DFT results

We ran r2SCAN on an O atom (bonded to 1 Ga and 3 Zn; 3.25 Å from the defect) at an O vacancy holding one H (charge +1; as H on metal; the missing O was bonded to 2 In and 2 Zn; nearest metals In at 1.9 Å, In at 2.4 Å, Zn at 2.8 Å, Zn at 2.8 Å and Zn at 3.0 Å) in amorphous InGaZnO₄ generated with a cooling rate of 270 K/ps (remark: not checked against measurements; a learned potential made the glass; without the cell's charged background, about 0.2 eV higher per unit of positive charge; with the core hole its sign may differ) and found that its ΔEB(O 1s, initial state) with respect to the pristine-film O average is 0.30 eV and its initial-state ΔBE(O 1s) vs. the same atom without the defect is 0.07 eV.